{"compound": "α-cristobalite SiO2(101) with 4.9 single silanols per nm²", "system": "band of the Si-O stretch of O bonded to Si and Zn (mixed with the Zn-O stretch of O bonded to Si and Zn; one mode per cell) at the reacting site before the step Zn-O-H* + Hf(NMe2)4 → Zn-O-Hf(NMe2)3* + HNMe2 (earlier: ZnMe2 binds at O-H and loses Me as CH4, then H2O replaces the grafted group's Me with OH, releasing CH4), 1.6 nm² cell", "method": "rev-vdW-DF2", "⟨d⟩ of the stretching bonds [Å]": 1.600}